compound, system, functional, remark, lowest principal static dielectric constant, second-largest eigenvalue of the total (electronic + ionic) dielectric tensor, static relative permittivity εr (maximum principal value)
perovskite CaTiO3:Ce (1 Ce_Ti per 8 f.u.), "stress-free cell, P1, pseudocubic setting a ≤ b ≤ c, monodomain state at 0 K, mechanically clamped", DFT (PBEsol), "the same calculation in r2SCAN+rVV10 missed its lab check; the cell is polar, so this may be a frozen ferroelectric's response; r2SCAN+rVV10 overestimates undoped CaTiO3's permittivity", 57.5, 66.1, 71.7
perovskite-phase SrZrO3 with Mg occupying 1 of the Zr sites and La occupying 2 of the Sr sites in 8 formula units, "0 K clamped monodomain response, lowest-energy atomic arrangement found, zero-stress geometry in P1, axes apc ≤ bpc ≤ cpc", r2SCAN+rVV10 with PBEsol's Born charges and ε∞, "this method missed its lab check; the cell is polar, so this may be a frozen ferroelectric's response", 29.6, 29.9, 34.7